{"compound": "N2 W1 Zn1", "space_group": "P6₃/mmc, No. 194", "system": "small electron polaron", "method": "DFT (r2SCAN)", "remark": "no self-trapped carrier was found", "trapping energy [eV]": 0.00}
{"compound": "As1 Ru1 V1", "space_group": "F-43m, No. 216", "system": "self-trapped hole (STH)", "method": "DFT (r2SCAN)", "remark": "no self-trapped carrier was found", "trapping energy [eV]": 0.00}
{"compound": "As4 Ga4 S1 Zn1", "space_group": "R3m, No. 160", "system": "small electron polaron", "method": "DFT (r2SCAN)", "remark": "no self-trapped carrier was found", "trapping energy [eV]": 0.00}
{"compound": "zircon-type LuVO₄", "space_group": "I4₁/amd, No. 141", "system": "self-trapped hole (STH)", "method": "DFT (r2SCAN)", "trapping energy [eV]": 0.29, "level energy relative to the VBM (E − E_VBM) [eV]": 0.81, "strain energy of the distorted lattice [eV]": 0.52}
{"compound": "Be2C", "space_group": "Fm-3m", "system": "self-trapped hole", "method": "DFT (r2SCAN)", "remark": "no self-trapped carrier was found", "trapping energy [eV]": 0.00}
{"compound": "La4 O12 Zr3", "space_group": "P1, No. 1", "system": "self-trapped hole (STH)", "method": "DFT (r2SCAN)", "trapping energy [eV]": 1.03, "level energy relative to the VBM (E − E_VBM) [eV]": 2.35, "strain energy of the distorted lattice [eV]": 1.32}
{"compound": "ordered In₀.₅Ga₀.₅N", "space_group": "I-42d, No. 122", "system": "small electron polaron", "method": "DFT (r2SCAN)", "remark": "no self-trapped carrier was found", "trapping energy [eV]": 0.00}
{"compound": "B2 Ba2 Mg1 O6", "space_group": "R-3m, No. 166", "system": "self-trapped hole (STH)", "method": "DFT (r2SCAN)", "trapping energy [eV]": 0.44, "level energy relative to the VBM (E − E_VBM) [eV]": 1.58, "strain energy of the distorted lattice [eV]": 1.14}
{"compound": "Cd3 O2 S1", "space_group": "Cc, No. 9", "system": "small electron polaron", "method": "DFT (r2SCAN)", "remark": "no self-trapped carrier was found", "trapping energy [eV]": 0.00}
{"compound": "Ba3 S4 Sn1 Te1", "space_group": "Cmcm, No. 63", "system": "self-trapped hole (STH)", "method": "r2SCAN+rVV10", "trapping energy [eV]": 0.34, "level energy relative to the VBM (E − E_VBM) [eV]": 1.26, "strain energy of the distorted lattice [eV]": 0.92, "hopping barrier [eV]": 0.17}
{"compound": "NH₄Y(C₂O₄)(SO₄)·H₂O", "space_group": "P2₁/c, No. 14", "system": "small electron polaron", "method": "r2SCAN+rVV10", "trapping energy [eV]": 1.19, "trap level below the conduction band edge [eV]": 2.55, "strain energy of the distorted lattice [eV]": 1.36, "hopping barrier [eV]": 0.42}
{"compound": "Ca1 N6", "space_group": "Fddd, No. 70", "system": "small electron polaron", "method": "DFT (r2SCAN)", "trapping energy [eV]": 0.86, "trap level below the conduction band edge [eV]": 3.01, "strain energy of the distorted lattice [eV]": 2.15}